{"formula": "sinoite (Si2N2O)", "case": "pair made of C at the N position and a N-on-O antisite, in the q = +2 charge state", "xc": "r2SCAN meta-GGA", "N Bader charge (one atom, 3.7 Å from the defect center) [e]": -2.30, "Si Bader charge (one atom, 3.8 Å from the defect center) [e]": 3.14, "N Bader charge (one atom, 3.9 Å from the defect center) [e]": -2.29, "O Bader charge (one atom, 4.1 Å from the defect center) [e]": -1.62}
{"formula": "bare TiN(100)", "case": "N atom (in C9H17N2Zr; bonded to 2 C and Zr, and to Ti of the surface; one of 2 alike) of the adsorbed product of the step ZrCp(NMe2)3 → Zr(C5H5)(NMe2)2* + NMe2*, coverage 0.86 per nm²", "xc": "r²SCAN on r²SCAN+rVV10 geometries", "remark": "the program warned about the relaxation's electronic state; the product may have lower forms", "N Bader charge (ground state) [e]": -1.32, "Bader charge on core-ionised N, counting the hole's positive charge [e]": -1.23, "Bader electrons gained by the adsorbate upon core-hole creation (overestimates the charge transfer)": 0.71}
{"formula": "w-AlN", "case": "pair made of Sc at the Al position and Zr at the Al position, in the q = +1 charge state", "xc": "r2SCAN meta-GGA", "⟨q_Bader⟩ over 2 N atoms at 3.1 Å from the defect centre [e]": -2.24, "N Bader charge (one atom, 3.5 Å from the defect center) [e]": -2.20, "Al Bader charge (one atom, 3.7 Å from the defect center) [e]": 2.40, "Al Bader charge (one atom, 4.1 Å from the defect center) [e]": 2.40, "N Bader charge (one atom, 4.2 Å from the defect center) [e]": -2.39, "⟨q_Bader⟩ over 2 Al atoms at 4.4 Å from the defect centre [e]": 2.40}
{"formula": "hafnium boride (HfB2)", "sg": "#191", "case": "N at an interstitial site, energetically preferred site, N with 2 neighboring B", "xc": "r2SCAN meta-GGA", "N Bader charge [e]": -2.30, "Bader atomic volume of nitrogen [Å^3]": 9.6}